Simulation summary

r2SCAN+rVV10 run on rhombohedral TlCu3In6GeSe13 (space group #146) finished: volume = 26.5 Å³ per atom